{"compound": "LaScCO", "space_group": "R3m", "method": "PBEsol", "energy of formation [eV per atom]": -1.58}
{"compound": "fcc copper", "system": "+1.6% (001) biaxial strain, out-of-plane dimension fixed", "method": "PBE", "density of states within about 0.2 eV of the Fermi level [states/eV per atom]": 0.311, "mean Fermi velocity [10⁵ m/s]": 10.79, "mean in-plane stress, positive in tension [GPa]": 4.248}
{"compound": "AlF3", "space_group": "Pm-3m", "system": "-1% biaxial strain in the (001) plane", "method": "PBEsol", "energy relative to the unstrained cell [meV/atom]": 2.578, "mean in-plane stress, positive in tension [GPa]": -3.617}
{"compound": "ordered In0.125Al0.875N", "space_group": "P3m1", "method": "HSE06@PBE", "calculated smallest direct gap [eV]": 2.600}